Calculated properties

r²SCAN+rVV10 predicts that the perovskite compound SrSnO3 ((110) film at -2% biaxial strain, space group Pnma) (remark: not checked against measurements) has a share of O in the valence band edge of 0.95, a share of O in the conduction band edge of 0.49, a share of Sn in the conduction band edge of 0.47 and a share of Sr in the conduction band edge of 0.05.
harmonic transition-state theory on RPBE//rev-vdW-DF2 predicts that SiH2N(C(CH3)(NCH(CH3)2))(CH(CH3)2)* → iPr-amd* + SiH2* on the Ni/Si-terminated NiSi(111) surface (iPr-amd: N,N'-diisopropylacetamidinate) has a log10 of the forward rate constant in s⁻¹ (200 °C) of 3.4, a log10 of the forward rate constant in s⁻¹ (300 °C) of 5.0, a log10 of the forward rate constant in s⁻¹ (400 °C) of 6.1 and a log10 of the backward rate constant in s⁻¹ (300 °C, per site at unit coverages) of 2.8.